Computed values

At the DFT-PBEsol level, the (110) surface of NiO₂F (C222₁, #20) (11.9 Å film) shows a mean nearest-neighbour distance of 1.577 angstrom, a film thickness t from the outermost nuclear positions of 12.95 angstrom and a shortest interatomic distance of 1.240 angstrom.

At the DFT-r2SCAN level, the (100) surface of Nb₄W₅ (I4/mmm, #139) (4.8 Å film) shows a mean nearest-neighbour distance of 2.649 angstrom, a film thickness t from the outermost nuclear positions of 2.859 angstrom and a shortest interatomic distance of 2.588 angstrom.

According to DFT-r2SCAN, the (100) surface of Ba₃Pd₂Ga₂ (Immm, #71) (8.7 Å film) has a mean nearest-neighbour distance of 2.843 angstrom, a film thickness t from the outermost nuclear positions of 7.209 angstrom and a shortest interatomic distance of 2.451 angstrom.

According to DFT-PBEsol, the (101) surface of Fe₅GaAl₄ (P4/mmm, #123) (8.4 Å film) has a mean nearest-neighbour distance of 2.411 angstrom, a film thickness t from the outermost nuclear positions of 7.723 angstrom and a shortest interatomic distance of 2.352 angstrom.